Computed values

A surface Hf atom (bonded to 4 O, and to 2 O of the adsorbate; 0.8 Å below the adsorbate-free surface's top heavy atom) beside intact adsorbed Mo(CO)6 on clean m-HfO2(001) (at a coverage of 0.95/nm²) was studied in HSE06 ΔSCF on r2SCAN+rVV10 geometries (remark: its lab check passed, but had no case like this; the surface is metastable, as it has a lower form; its calibration, in a metal, may not carry over; a bond of the surface opens; less sure, as electrons probably drifted into a level that the hole pulls down; less sure for a transition metal in a compound), where its binding energy E_b of the hafnium 4f7/2 level with respect to the vacuum level of the surface without adsorbates (calibrated to one measured line) equals 22.30 eV.